Simulation summary

Crystal; Symmetry; System; Functional; Remark; Result
clean diamond C(100)(2×1), symmetric-dimer reconstruction; -; reacted acetylacetone (enol) (split into C5H7O2 (on C) and H (on C)), coverage 0.99 per nm²; r2SCAN on r2SCAN+rVV10 geometries; other products may be lower; ΔE_vac (adsorbate-covered minus adsorbate-free surface) -0.76 eV
AbbA CbbC-stacked GaSe-type In2SeTe bilayer, upper layer Te-In-In-Se and lower layer Se-In-In-Te from the bottom; -; sites lettered from the bottom, anions in capitals; HSE06-D3(BJ) on r2SCAN+rVV10 geometries; "not checked against measurements; sensitive to the layer spacing, which this method didn't relax"; ΔE relative to AbbA BaaB stacking 3.26 meV per unit cell
(101) surface of α-cristobalite SiO2 with 4.9 Q³ silanols per nm²; -; "reaction O-SiH2(NMe2)* + NH3 → O-SiH2(NH2)* + HNMe2 (co-reactant's ligand exchange; following O-H* + SiH2(NMe2)2 → O-SiH2(NMe2)* + HNMe2; the grafted Si is bonded to one O of the surface), 1.63 nm² cell"; transition-state theory on HSE06-D3(BJ)//r2SCAN+rVV10 with a CCSD(T) cluster correction; "r2SCAN+rVV10 missed its lab check on barriers; a higher saddle may lie on the way"; "log_10 k(300 °C) for barrier crossing by the adsorbed reactant (k in s⁻¹) 3.1; log_10 k(400 °C) for barrier crossing by the adsorbed reactant (k in s⁻¹) 4.2"
In-Zn-O in the amorphous phase (In:Zn at. ratio 2:1); -; "O atom (bonded to 2 In and 1 Zn; 2.98 Å from the defect) at an O vacancy holding one H (charge -1; as H on metal; the missing O was bonded to 3 In; nearest metals In at 1.7 Å, In at 2.3 Å, In at 2.5 Å, In at 3.0 Å and In at 3.0 Å)"; r2SCAN; "not checked against measurements; a learned potential made the glass; the structure isn't a minimum in HSE06; it may ionize in a larger cell; metals trap two of the electrons, and in HSE06 such forms are almost never as stable as charge +1; without the cell's charged background, about 0.2 eV higher per unit of positive charge; with the core hole its sign may differ"; "initial-state chemical shift of the O 1s binding energy from its mean in the defect-free film -0.02 eV; initial-state O 1s core-level binding energy shift relative to the same atom in the defect-free structure -0.14 eV"
Ga-Zn-O in the amorphous phase (Ga:Zn at. ratio 1:5); -; "O atom (bonded to 4 Zn; 3.05 Å from the defect) at an O vacancy holding two H (charge +2; as one H on metal and a hydroxyl; the missing O was bonded to 4 Zn; nearest metals Zn at 1.9 Å, Zn at 1.9 Å, Zn at 2.3 Å, Zn at 2.9 Å and Zn at 3.1 Å)"; r2SCAN; "such values missed their lab check; a learned potential made the glass"; "¹⁷O C_Q 2.07 MHz; EFG tensor asymmetry 0.84"
gaseous CoCp(vtms); -; name: (cyclopentadienyl)(vinyltrimethylsilane)cobalt; binary-encounter-Bethe (BEB) theory on Hartree-Fock orbitals with an ωB97M-V threshold; not checked against measurements; "50 eV total electron ionisation (EI) cross-section 27.5 Å²; 70 eV total electron ionisation (EI) cross-section 29.5 Å²; 100 eV total electron ionisation (EI) cross-section 29.1 Å²; 200 eV total electron ionisation (EI) cross-section 23.6 Å²; 500 eV total electron ionisation (EI) cross-section 14.2 Å²; 1000 eV total electron ionisation (EI) cross-section 8.72 Å²"
the aqueous equilibrium [GeF(H2O)2]⁺ + H2O ⇌ [GeF(OH)(H2O)2] + H⁺; -; -; PBE0-D3(BJ)/SMD//B3LYP-D4 with no outer waters and a literature proton hydration energy; "the same calculation in ωB97M-V/SMD missed its lab check; the method's mean absolute error on like measurements is 4.1 log units"; pKa value at 25 °C -0.9
clean TiO2-terminated tetragonal SrTiO3(001) surface after substitution of 7.4 O nm⁻² by 2 Cl each; -; removal of one surface atom as SrCl2(g), 1.21 nm² cell; rev-vdW-DF2//r2SCAN+rVV10; "not checked against measurements; a rebuilt layer, which a real surface needn't reach; an upper bound"; removal energy at the easiest site found, with any ligands taken from the surface 3.08 eV
aluminum nitride; -; boron at the aluminum position complexed with magnesium at the aluminum position, charge 0, spin 1/2, about Cs symmetry, nucleus: Al with 4 N at 1.84 to 1.89 Å, 1.89 Å from the atom with the most spin, mean of 2 alike; HSE06; the isotropic part lacks core polarization; "²⁷Al Fermi contact coupling A_iso -27.1 MHz; ²⁷Al anisotropic hyperfine constant b (A∥ = a + 2b) 1.15 MHz"
amorphous In-Ga-Zn oxide (In:Ga:Zn = 1:3:6); -; "Zn atom (bonded to 4 O; 3.96 Å from the defect) at an O vacancy holding two H (charge 0; as two H on metals; the missing O was bonded to 2 Ga and 1 Zn; nearest metals Ga at 1.8 Å, Ga at 1.9 Å, Zn at 2.5 Å, Ga at 2.6 Å and Zn at 3.2 Å)"; LAK on r2SCAN geometries; "such values missed their lab check; a learned potential made the glass"; C_Q(⁶⁷Zn) -35.8 MHz
amorphous 5:1:6 indium-gallium-zinc oxide; -; O atom (bonded to 1 In and 3 Zn at 1.94 to 2.14 Å), defect-free, quenched sample 6; LAK on r2SCAN geometries; "such values missed their lab check; a learned potential made the glass; the sign means little, as η is near 1"; ¹⁷O C_Q 1.22 MHz
the reaction MoO2Br2* + Si* → MoO2Br* + SiBr* on Si-terminated Mo3Si(110) precovered with 11.8 O per nm²; -; 1.35 nm² cell; harmonic transition-state theory on r2SCAN+rVV10//rev-vdW-DF2; "the same calculation in rev-vdW-DF2 missed its lab check on clean surfaces' barriers; the surface itself rearranges; the layer rearranges into a higher form than its reference, and a lower one may exist; the layer has a lower arrangement that the search missed; the barrier may be too low, as DFT didn't follow the whole path; DFT didn't follow the whole path"; "base-10 logarithm of the per-site forward rate constant in s⁻¹ at 200 °C and unit coverages -11.5; base-10 logarithm of the per-site forward rate constant in s⁻¹ at 300 °C and unit coverages -7.2; base-10 logarithm of the per-site forward rate constant in s⁻¹ at 400 °C and unit coverages -4.1"
shorted FeCAP made of (001)-oriented Pca21 Hf0.5Zr0.5O2 and Mo(110) electrodes; -; 8 cation planes thick, ordered alloy, bcc Mo strained to fit the film, abrupt single-domain model, polarization counted from cubic fluorite, with W in place of all the outermost cations and 1 O added for each outermost cation at its top interface, polarized toward the top interface; LDA on r2SCAN+rVV10 geometries; the same calculation in HSE06 missed its lab check; electron Schottky barrier height with polarization pointing toward the interface 1.27 eV
a-Y2Si2O7; -; one N2 molecule, at one cell's bottleneck, in a ring of 4 Y, 2 Si and 6 O atoms, centred 1.15 Å from the nearest atom of the undisturbed glass, closest contact N to O 2.32 Å; PBE0-D3(BJ) on r2SCAN+rVV10 geometries; "not checked against measurements; a learned potential made the glass; bonds of the glass change; a lower path may be missing"; "energy barrier for permeation from the gas phase to the highest saddle point on the most favourable path through the glass 3.33 eV; overall diffusion barrier along the optimal minimum-energy path (MEP) through the glass, referenced to the lowest-energy site 2.79 eV"
Σ3 symmetric tilt grain boundary in bcc W with boundary plane (112) and tilt axis [1-10]; -; pulled along its normal at 0 K with the lateral lattice held, 20-site bicrystal 2.7 Å across at its narrowest with boundaries 13 Å apart, 450 eV cutoff; PBEsol; "not checked against measurements; usually a few % past an instability"; highest normal stress reached in ideal tensile deformation 49.6 GPa
reaction C2H2* → 2 CH* on Al-terminated θ-CuAl2(001) precovered with 5.5 N per nm²; -; 1.46 nm² cell; harmonic transition-state theory on optB88-vdW//rev-vdW-DF2; "the same calculation in rev-vdW-DF2 missed its lab check on clean surfaces' barriers; the surface itself rearranges; the barrier may be too high, as the path starts above the reactants' lowest state; the layer rearranges into a higher form than its reference, and a lower one may exist"; log10 of the site-normalized backward rate constant in s⁻¹ at unit coverages, 300 °C -9.8
ruthenium aluminide; Pm-3m; niobium at the ruthenium position, rich limits set by the pure elements or spontaneous vacancies, ignoring other compounds; r2SCAN; not checked against measurements; "Nb impurity formation energy in the Ru-rich limit, referenced to bulk Nb 0.57 eV; Nb impurity formation energy in the Al-rich limit, referenced to bulk Nb -0.85 eV"
Si vacancy with added H near the interface of nitrided SiO2 on 4H-SiC(11-20); -; 2.2 Å into the 4H-SiC from interface 1; HISS; "one site in one model; a broken-symmetry spin state; the same calculation in HSE06 missed its lab check"; (0/-1) charge transition level above the VBM of 4H-SiC 1.90 eV
Sb on one Si site 2.7 Å below the Si-terminated hexagonal MoSi2(10-11) surface; -; -; r2SCAN+rVV10 on rescaled rev-vdW-DF2 geometries; the same calculation in rev-vdW-DF2 missed its lab check on pure metals; "substitution energy of Sb for Si (Sb referenced to gas-phase SbH3 minus 3/2 H2, Si to solid Si) 0.60 eV; ΔE_seg (this site minus the equivalent site at 4.5 Å depth) -0.24 eV"
aqueous [Rh(C2H8N2)(H2O)4]³⁺; -; "octahedral, singlet, ligand bound by 2 amine N; ligand, in any protonation state: ethylenediamine"; ωB97M-V/SMD//B3LYP-D4 with no outer waters; -; "IAO partial charge of Rh 1.31 e; intrinsic atomic orbital charge on the ethylenediamine ligand 0.81 e; mean IAO partial charge on the H₂O ligands 0.22 e; charge of the most positive hydrogen atom in the intrinsic atomic orbital basis 0.454 e"
amorphous 3:1:1 indium-gallium-zinc oxide; -; "O atom (bonded to 2 In and 1 Ga; to 1 In and 1 Ga without the defect; 3.63 Å from the defect) at an O vacancy (charge 0; the missing O was bonded to 4 In; nearest metals In at 1.8 Å, In at 1.9 Å, In at 2.3 Å, In at 2.8 Å and Zn at 3.8 Å)"; r2SCAN; "not checked against measurements; a learned potential made the glass; the structure isn't a minimum in HSE06; includes a lasting rearrangement of the glass; with the core hole its sign may differ"; "initial-state chemical shift of the O 1s binding energy from its mean in the defect-free film -0.17 eV; initial-state O 1s core-level binding energy shift relative to the same atom in the defect-free structure 0.60 eV"
bare MgO(100); -; etch step PF3(g) → F (on 2 Mg) + PF2 (on 2 Mg and 1 O), with the surface's Mg-O parted (PF3 breaking its P-F bond), 1.41 nm² cell; HSE06-D3(BJ)//r2SCAN+rVV10; "the saddle covers only a later part of the step; the saddle may be that of another motion"; calculated thin-slab bandgap (transition state, surface states included) 4.81 eV
(0001) LaF3 surface; -; ligand transfer F* + CCl4 → Cl* + CFCl3, which hands Cl to a top La atom (originally bonded to 9 F), 1.33 nm² cell; RPBE//r2SCAN+rVV10; "r2SCAN+rVV10 missed its lab check on barriers; a lower path may exist; other bonds change too"; "activation energy E_a, referenced to the adsorbed state 1.66 eV; energy of the TS referenced to the separated reactants 1.95 eV; transition-state energy relative to the adsorbed products 1.85 eV; max_(i<j) (E_j − E_i) along the reaction path, including desorption 1.95 eV"
reactant complex of the gas-phase ligand exchange Rh(EtCp)(cod) + AlH3 → RhH(cod) + AlH2(EtCp); -; "singlet; cod: 1,5-cyclooctadiene"; ωB97X-D3(BJ); -; "r_Rh–C (bond cleaved in the reaction) 2.18 Å; Mayer bond order for the rhodium–carbon bond that undergoes cleavage in the reaction 1.98; r_Al–H (bond cleaved in the reaction) 1.61 Å; Mayer bond order for the aluminum–hydrogen bond that undergoes cleavage in the reaction 0.92; Rh–H distance (bond formed in the reaction) 3.43 Å; MBO(Rh–H) for the bond formed during the reaction 0.04"
intralayer Ru interstitial in free-standing monolayer 2H-MoS2; -; -; r2SCAN+rVV10+SOC; "the same atoms are lower as another defect; such values missed their lab check"; "charge-state transition level (1+/0) referenced to the VBM 0.22 eV; charge-state transition level (1+/0) under the CBM 1.51 eV; position of the +1/0 defect transition level relative to E_vac -5.90 eV; charge-state transition level (0/1-) referenced to the VBM 2.31 eV; charge-state transition level (0/1-) under the CBM -0.58 eV; position of the 0/-1 defect transition level relative to E_vac -3.81 eV"
clean GaAs(110) surface with an adsorbed Zn_2 cluster; -; unreacted with the surface; r2SCAN+rVV10; this method missed its lab check; heaped or upright minus flat-lying energy difference 0.40 eV
layered hexagonal ZnO with its layers held flat and S on 8.33% of the anion sites; -; stress-free, Zn48O44S4 cell; r2SCAN+rVV10; -; "effective coordination number of zinc 4.0; average bond length l_av of Zn 2.026 Å; effective coordination number of oxygen 4.0; average bond length l_av of O 2.011 Å; effective coordination number of sulfur 5.0; average bond length l_av of S 2.281 Å"
clean Si0.5Ge0.5(100)-p(2×2) with buckled dimers; -; "O atom (in O3Ru; bonded to Ru, and to Si and Ge of the surface; one of 2 alike) of reacted RuO4 (split into ORu (on Ge and Si), 2 × O (on Ge and Si) and O (on Si)), coverage 0.82 per nm²"; r2SCAN ΔSCF on r2SCAN+rVV10 geometries; "not checked against measurements; one random arrangement of the alloy; other products may be lower"; "E_B(O 1s) − E_B(O 1s, O bonded to Ru in RuO4 gas) -3.93 eV; O 1s CLS in the initial-state approximation, relative to O bonded to Ru in isolated RuO4 molecules -1.99 eV; electronic relaxation part of the oxygen 1s XPS shift, referenced to O attached to Ru in RuO4 vapour -1.94 eV"
a single Ru adatom on Ta(110) with Mn in a quarter of its top layer; -; -; transition-state theory on r2SCAN+rVV10 with PBEsol's prefactor; "not checked against measurements; a lower route may have been missed; the clean slab's structure differs between functionals; the added element's arrangement is assumed"; "surface-diffusion hop rate per path, lowest-barrier direction, 25 °C 0.0056 s⁻¹; surface-diffusion hop rate per path, lowest-barrier direction, 100 °C 5.1 s⁻¹; surface-diffusion hop rate per path, lowest-barrier direction, 250 °C 12000 s⁻¹; surface-diffusion hop rate per path, lowest-barrier direction, 400 °C 910000 s⁻¹"
diamond-cubic Ge; Fd-3m; Al on Ge's site next to S on Ge's site, at the measured lattice, charge 0, spin 1/2, about C3v symmetry, nucleus: Ge with 4 Ge at 2.45 Å, 6.1 Å from the atom with the most spin, mean of 6 alike; DD-PBE0 on HSE06 geometries; "the cell is far too small for this state; sensitive to the k-mesh; the isotropic part lacks core polarization"; "⁷³Ge Fermi contact hyperfine interaction -16.9 MHz; b(⁷³Ge) (hyperfine tensor with A∥ = a + 2b) -0.38 MHz"
HfO2/Si(001); -; "O atom (bonded to 3 Hf at 1.95 to 2.78 Å; 2.6 Å from the defect's centre; 7.2 Å into the amorphous HfO2 from the interface) at an O vacancy (charge +2; 5.3 Å into the amorphous HfO2 from the interface) in a stack"; PBEsol ΔSCF on HSE06 geometries; "atoms' shifts narrowly missed their lab check; one small model of the interface; includes a wider rearrangement of the stack; atoms move off their sites; the defect has rebonded away from its first site"; core-hole relaxation contribution to the O 1s chemical shift vs. the defect-free a-HfO2 interior average -0.07 eV
BP (F-43m) with C on 3.12% of the B sites (1.3×10²¹ cm⁻³); -; periodic array of neutral dopants, at the undoped r2SCAN lattice, no spin-orbit coupling; r2SCAN; "not checked against measurements; the Fermi level is uncertain"; E_F relative to the CB edge 0.229 eV